Calculated properties

formula & case & method & remark & E_f + E_m (lowest formation energy, long-range migration barrier), q = +1 [eV] \\
\hline
amorphous indium gallium zinc oxide (In:Ga:Zn = 2:1:1 in atomic ratio) with interstitial hydrogen & mean over samples, Fermi level at the conduction band minimum, against ½H2 & HSE06 (relaxed in HSE06) & a learned potential made the glass; the activation energy is too high, to judge by measurements & 0.13 \\